First-principles data

Formula, Space group, Case, Method, Remark, Result, experiment
tetragonal PbSiC2, P-4m2, "neutral Pb interstitial, 32-atom simulation cell, with respect to the elemental phases", MACE-MPA-0 (machine-learned potential), -, formation energy 4.44 eV, -
L1₀-ordered AuAg (101), -, 14.4 Å thick film, PW91, doubtful: it includes the strain energy of another functional's geometry, surface energy 0.72 J/m², -
orthorhombic HfVSi2Ge2, F222, -, LAK, doubtful: it includes the strain energy of another functional's geometry, energy of mixing from VSiGe and HfSiGe in the F222 structure 56.65 meV/atom, -
trigonal Ni3AgAl6, P-3m1, -, MACE-MPA-0 (machine-learned potential), -, bulk modulus 126 GPa, -
15R-ZnS (11-20), R3m, 5.8 Å thick film, DFT-PBE, -, ionization potential 6.15 eV, ZnS (phase not stated): ionisation energy 7.5 eV
SrZn2N2, P2/m, "(110) surface, 10.2 Å film", vdW-DF, -, electron affinity 2.57 eV, -
rhombohedral BiScSe2Te, R3m, "sheet, 1 layer thick", DFT-r2SCAN, -, calculated band gap 1.01 eV, -
Al4Zr2C5, R-3m, "Cd substituting for Al (site 2 of 2), 8.33% Cd", SCAN, -, density of states within about 0.4 eV of the Fermi level 0.174 states/eV per atom, -